First-principles data

compound  system  theory  remark  electronic energy at spin multiplicity 5 referenced to multiplicity 7 [eV]
gaseous MnCpF⁻  septet, anion of: (cyclopentadienyl)fluoromanganese  B2GP-PLYP-D3(BJ)//ωB97X-D3(BJ)  a ground state's spin is unsure; the ion may have a lower form  0.06